Computed values

r²SCAN predicts that a (101) slab of cadmium oxyorthosilicate (No. 129) (terminated by half a layer of Cd over 2 O, from the bulk band edges) has an electron affinity of 4.74 eV.
HSE predicts that a (111) slab of half-Heusler RhHfSb (terminated by Hf over Rh, from the bulk band edges) has an electron affinity of 2.53 eV.
HSE gives the (10-10) surface of Mg2Mo3O8 (P63mc) (ending in 2 O over Mg2O2, from the bulk band edges) an electron affinity of 3.87 eV.
r²SCAN gives a (101) slab of BiInPd$_2$Hf$_2$ (No. 122) (terminated by half a layer of Pd over HfBi, Pd and HfIn, from the bulk band edges) an electron affinity of 3.68 eV.
HSE gives a (102) slab of AlAg$_2$BS$_4$ (No. 82) (terminated by 2 S over Ag$_2$AlBS, from the bulk band edges) an electron affinity of 3.39 eV.
HSE predicts that a (110) slab of AlAgTeSe (No. 24) (terminated by AgAlTe$_2$ over Se, from the bulk band edges) has an electron affinity of 3.99 eV.
r²SCAN predicts that the (100) surface of MgCd2O3 (Cmc21) (ending in Cd over O, from the bulk band edges) has an electron affinity of 4.81 eV.
r2SCAN+rVV10 predicts that the (10-11) surface of Rb4CaBr6 (R-3c) (ending in Br over 2 Rb, from the bulk band edges) has an electron affinity of 1.07 eV.
r2SCAN+rVV10 gives a (001) slab of stannite CdAg$_2$GeSe$_4$ (terminated by half a layer of Ag over 2 Se, from the bulk band edges) an electron affinity of 4.83 eV.
HSE gives a (001) slab of caesium thiocyanate (No. 62) (terminated by S over Cs, from the bulk band edges) an electron affinity of 0.68 eV.
HSE gives the (0001) surface of W7MoSe16 (P-6m2) (ending in 4 Se over W3Mo, from the bulk band edges) an electron affinity of 3.73 eV.
r²SCAN predicts that a (001) slab of KSb$_2$PO$_{12}$S$_2$ (No. 2) (terminated by O over S, 2 O, O and K, from the bulk band edges) has an electron affinity of 3.83 eV.